Calculated properties

amorphous InGaZnO4 quenched at 3 K/ps, In atom (with a share of the trapped electrons; neighbours O at 2.14, 2.29 and 2.37 Å; H at 2.16 Å; nearest metal In at 2.96 Å; 1.62 Å from the defect) at an O vacancy holding one H (charge -1; as H on metal; the missing O was bonded to 3 In; nearest metals In at 1.6 Å, In at 2.1 Å, In at 2.2 Å, Ga at 2.9 Å and Ga at 3.5 Å) | r²SCAN (remark: not checked against measurements; a learned potential made the glass; metals trap two of the electrons, and in HSE06 such forms are almost never as stable as charge +1; without the cell's charged background, about 0.2 eV higher per unit of positive charge; with the core hole its sign may differ) | initial-state contribution to the In 1s binding energy shift from the average over In atoms in the defect-free film: 0.23 eV | initial-state In 1s core-level binding energy shift relative to the same atom in the defect-free structure: 0.10 eV